{"compound": "4H-SiC", "system": "Er incorporated on the C sublattice, polytype 4H, site C(k), defect charge +2, unpaired electrons: 1, Er off-site after relaxation, defect density 1e20 cm^-3, scattering by free carriers excluded", "method": "r²SCAN + T-matrix and Boltzmann transport", "remark": "this method missed its lab check on dopants that give free carriers; the defect's scattering is probably a little low; leaves out scattering by the defect's spin or reorientation", "κ_L (⊥ c, 300 K) [W/m·K]": 84.0, "c-axis lattice thermal conductivity κ_L at 300 K [W/m·K]": 90.5}
{"compound": "gaseous Mo(C4H6)(CO)2", "system": "name: (butadiene)dicarbonylmolybdenum", "method": "ωB97M-V//ωB97X-D3(BJ)", "contribution of molybdenum 4d atomic orbitals to the molecular orbital that loses an electron on vertical ionization [%]": 72, "contribution of carbon 2p atomic orbitals to the molecular orbital that loses an electron on vertical ionization [%]": 12, "contribution of oxygen 2p atomic orbitals to the molecular orbital that loses an electron on vertical ionization [%]": 12, "rms radius of the hole orbital for vertical ionization [Å]": 1.7}
{"compound": "the gas-phase dissociative electron attachment e⁻ + AlMe3(OH2) → AlMe2(OH2)⁻ (as loosely held pieces) + CH3", "method": "r²SCAN-D4//ωB97X-D3(BJ)", "remark": "not checked against measurements", "E_th (thermochemical, 0 K) [eV]": 2.76}
{"compound": "free-standing α-Al₂O₃(101̄0) thin film (corundum, R3̄c, 12 cation layers)", "system": "indexed with a = 4.8 Å, b = 4.8 Å, c = 13.0 Å, coverage of 3 HF per 62 Å² on each surface", "method": "PBEsol on r²SCAN+rVV10 geometries", "remark": "not checked against measurements", "E_surf (mean of both faces, relative to the crystal and free HF at 0 K) [J m⁻²]": 0.47, "energy relative to bulk corundum (α phase, R3̄c) and isolated HF at 0 K [meV per cation]": 75.6, "integral adsorption energy per HF, starting from the uncovered film (negative for exothermic uptake) [eV]": -2.336}
{"compound": "amorphous ternary oxide containing indium and gallium in a mole ratio of 1 to 1", "system": "O atom (bonded to 3 In and 1 Ga; 3.33 Å from the defect) at an O vacancy holding one H (charge -1; as H on metal; the missing O was bonded to 3 In and 1 Ga; nearest metals Ga at 1.7 Å, In at 1.8 Å, In at 2.5 Å, Ga at 3.6 Å and Ga at 3.7 Å)", "method": "r²SCAN", "remark": "such values missed their lab check; a learned potential made the glass; metals trap two of the electrons, and in HSE06 such forms are almost never as stable as charge +1", "nuclear quadrupole coupling constant C_Q of ¹⁷O [MHz]": -1.37, "η_Q": 0.85}
{"compound": "transition state for the abstraction channel leading to BBr₂ + SiH₃Br in the gas-phase reaction of BBr₃ with SiH₃", "system": "along the doublet reaction coordinate", "method": "ωB97X-D3(BJ)", "bond-breaking B···Br distance [Å]": 2.53, "breaking-bond B-Br MBO": 0.34, "bond-forming Si···Br distance [Å]": 2.27, "MBO of the forming Si–Br bond": 0.97}
{"compound": "a-In–Ga–Zn–O with cation ratio In:Ga:Zn = 1:3:2", "system": "11 non-hydroxyl O atoms (those within 4 Å of the defect) at interstitial H (charge -1; as a hydroxyl; nearest metals Ga at 2.4 Å, Zn at 2.5 Å, In at 3.1 Å, Ga at 3.4 Å and Zn at 3.7 Å)", "method": "r²SCAN", "remark": "not checked against measurements; a learned potential made the glass; it may ionize in a larger cell; metals trap two of the electrons, and in HSE06 such forms are almost never as stable as charge +1; without the cell's charged background, about 0.2 eV higher per unit of positive charge", "site-averaged initial-state O 1s CLBE shift relative to the same sites without the defect [eV]": -0.03}
{"compound": "gaseous Ga(NMe3)", "system": "name: (trimethylamine)gallium", "method": "ωB97M-V without VV10//ωB97X-D3(BJ)", "molecular dipole moment [D]": 4.01}
{"compound": "β-Si3N4", "space_group": "P63/m", "system": "C on Si's site next to Ge on Si's site, charge +1, C1 symmetry", "method": "HSE06 at r²SCAN's lattice", "mean C–N distance (defect C to 3 N neighbours) [Å]": 1.386}
{"compound": "Si-I", "system": "C on a lattice site next to Pt on a lattice site, charge -1, spin 1/2, about Cs symmetry, nucleus: Si with 4 Si at 2.35 to 2.37 Å, 6.02 Å from the atom with the most spin, mean of 2 alike", "method": "PBEsol on HSE06 geometries", "net unpaired spin inside the atomic Voronoi polyhedron [electrons]": 0.023}
{"compound": "Ru", "space_group": "P63/mmc", "system": "As on Ru's site at the top of the slip by 1/3[-12-10] on (10-10)", "method": "r²SCAN", "remark": "not checked against measurements", "E_seg at the site nearest the fault plane, negative for binding [eV]": -0.667, "minimum segregation energy among sites near the fault, negative if attractive [eV]": -0.856}
{"compound": "monoclinic HfO2", "space_group": "P21/c", "system": "C on O's site next to a vacancy of O, charge -2, on the O site with 4 Hf at 2.14 to 2.25 Å, atom: O with 3 Hf at 1.99 to 2.16 Å, 2.6 Å from the defect", "method": "PBEsol ΔSCF on r²SCAN geometries", "remark": "such values missed their lab check", "ΔE_B(O 1s) relative to the same site in the perfect lattice [eV]": -0.76, "O 1s core-level binding energy shift relative to the average over O sites in the perfect crystal [eV]": -0.99}
{"compound": "a (100) superlattice of rutile TiO2 and ZrO2", "system": "5 and 1 cation planes in turn, stress-free, space group P2, the ideal rutile cell's axes", "method": "PBEsol", "remark": "not checked against measurements; the rutile cell can't hold a distortion that may lower it; functionals disagree on how polar it is; undoped rutile TiO2 comes out much too soft", "average polar displacement of Ti along a [Å]": 0.000, "mean Ti polar displacement ⟨u_b⟩ [Å]": 0.000, "avg. Ti polar shift ∥ c [Å]": 0.119}
{"compound": "splitting of chemisorbed CH₃OH into adsorbed CH₂OH and a hydrogen adatom on Al-terminated Al₃Ta(110)", "method": "harmonic transition-state theory on rev-vdW-DF2", "remark": "this method missed its lab check on barriers", "log10 of the forward rate constant in s⁻¹ at 200 °C": -3.6, "log10 of the forward rate constant in s⁻¹ at 300 °C": -0.9, "log10 of the forward rate constant in s⁻¹ at 400 °C": 1.1, "log10 of the reactive uptake coefficient per gas-surface collision at T = 300 °C": -10.9}
{"compound": "a-SiO₂ (4.1 OH/nm²)", "system": "C atom (in C12H34N4Zr; bonded to 2 H, N and C; one of 4 alike) of reacted Zr(NEtMe)4 (turned into C12H34N4Zr (with H2 from the slab, on O)), adsorbed at a surface density of 0.69 × 10¹⁴ per cm²", "method": "PBEsol ΔSCF on r²SCAN+rVV10 geometries", "remark": "its lab check passed, but had no case like this; one small patch, and a learned potential made the glass; the surface is metastable, as it has a lower form; other products may be lower", "carbon 1s ionisation energy referred to the adsorbate-free surface's vacuum level after calibration against a single measured line [eV]": 291.43}
{"compound": "Ti₅Si₃", "space_group": "#193", "system": "Pt in solid solution, element-rich limits at μ_i = μ_i(pure element) or where a vacancy formation energy reaches zero, other compounds neglected", "method": "optB86b-vdW on r²SCAN geometries", "remark": "not checked against measurements; a lower electronic state may exist", "equilibrium E_a for interstitial diffusion from the ground-state site, Ti-rich [eV]": 2.17, "equilibrium E_a for interstitial diffusion from the ground-state site, Si-rich [eV]": 1.42}
{"compound": "ferroelectric o-phase (Pca21) Hf₀.₅Zr₀.₅O₂ (001) layer between two grounded Mo (110) contacts", "system": "8 cation planes thick, ordered alloy, bcc Mo strained to fit the film, abrupt single-domain model, polarization counted from cubic fluorite, with W in place of all the outermost cations and 1 O added for each outermost cation at its top interface, polarized away from the top interface", "method": "r²SCAN+rVV10", "remark": "not checked against measurements; the film became distorted at an interface", "Φ_n(top interface) − Φ_n(stoichiometric top interface) [eV]": 0.61}
{"compound": "BN", "space_group": "#216", "system": "Cl interstitial migration, path: the lowest for long-range travel, charge +1", "method": "r²SCAN", "remark": "not checked against measurements", "E_m [eV]": 2.95, "migration volume ΔV_m = ∂E_m/∂P [Å³]": -1.3, "biaxial strain sensitivity of the activation energy for migration, (001) plane, tension positive, signed minimum over orientations [meV/%]": -59, "highest slope of migration energy vs. tensile biaxial strain in the (001) plane among hop orientations [meV/%]": 114, "lower limit over orientations of the slope of hopping barrier versus tensile strain, uniaxial loading along [110] [meV/%]": -123, "maximum strain derivative of the migration barrier over orientations, uniaxial stress along [110] (tensile strain positive) [meV/%]": 197}
{"compound": "reaction TiCpCl3* → TiCl3* + (Cp)* on Si-terminated C54-TiSi2(111)", "method": "harmonic transition-state theory on optB88-vdW//rev-vdW-DF2", "remark": "the same calculation in rev-vdW-DF2 missed its lab check on barriers; DFT didn't follow the whole path", "log10 of the forward rate constant in s⁻¹ at 200 °C": 1.1, "log10 of the forward rate constant in s⁻¹ at 300 °C": 3.0, "log10 of the forward rate constant in s⁻¹ at 400 °C": 4.3, "log10 of the reactive uptake coefficient per gas-surface collision at T = 300 °C": -8.2}
{"compound": "amorphous InGaZnO₄ with a low mass density of 5.53 g cm⁻³", "system": "O atom (bonded to 1 In, 1 Ga and 1 Zn; 2.87 Å from the defect) at an O vacancy holding one H (charge -1; as H on metal; the missing O was bonded to 2 In and 1 Ga; nearest metals In at 1.9 Å, Ga at 1.9 Å, In at 2.1 Å, Zn at 3.9 Å and Zn at 3.9 Å)", "method": "r²SCAN", "remark": "not checked against measurements; a learned potential made the glass; metals trap two of the electrons, and in HSE06 such forms are almost never as stable as charge +1; without the cell's charged background, about 0.2 eV higher per unit of positive charge; with the core hole its sign may differ", "initial-state contribution to the O 1s binding energy shift from the average over O atoms in the defect-free film [eV]": 0.16, "defect-induced initial-state shift in the O 1s binding energy of the same atom [eV]": -0.14}
{"compound": "interstitial Au in amorphous Cu₅₀Ta₅₀", "system": "relaxation started from the biggest holes in the network, averaged over sites", "method": "PBEsol on r²SCAN geometries", "remark": "not checked against measurements; a learned potential made the glass", "heat of solution relative to bulk Au [eV]": 0.22, "saddle-point energy of the lowest-barrier hop relative to bulk Au [eV]": 1.58}
{"compound": "Ga dangling bond (two As and one O neighbours) near the interface of Al₂O₃ on Ga-terminated GaAs(001)", "system": "0.8 Å into the GaAs from interface 1, the upper cation-terminated (001) face of GaAs against Al2O3, total charge 0, reaction: Ga-H → bare Ga + H in a nearby bond", "method": "r²SCAN", "remark": "one path at one site in one model; the bonds that change differ from those named; a higher saddle may be missing; only H's modes are counted; not checked against measurements", "zero-point energy of the transition state minus that of the reactant state, with hydrogen [eV]": -0.029, "zero-point energy of the transition state minus that of the reactant state, with deuterium [eV]": -0.020, "change in reverse barrier height due to zero-point energy, H case [eV]": -0.035, "change in reverse barrier height due to zero-point energy, D case [eV]": -0.025, "zero-point energy contribution to ΔE of reaction, with hydrogen [eV]": 0.006, "zero-point vibrational energy (ZPVE) correction to the energy of reaction, deuterium case [eV]": 0.004}
{"compound": "single oxygen vacancy with 2 extra H near the amorphous SiO₂/amorphous InGaZnO₄ heterointerface (model 2)", "system": "within non-crystalline InGaZnO₄, 0.5 Å from interface no. 1", "method": "r²SCAN", "remark": "one site in one model; includes a wider rearrangement of the stack; a lower structure may be missing; the passivant doesn't stay bonded at the defect; a nearby site is lower; a lower state of another sort isn't counted; an unsure charge correction; not checked against measurements", "E_b (positive = bound) vs. 2 isolated interstitial H atoms 5.0 Å into a-SiO₂, E_F at the VBM of a-InGaZnO₄ [eV]": 1.28}
{"compound": "polar dissociation of an isolated NbOCl molecule to NbO⁺ and Cl⁻ by electron impact", "method": "PBE0-D3(BJ)//ωB97X-D3(BJ)", "remark": "not checked against measurements", "E_th (thermochemical, 0 K) [eV]": 8.16}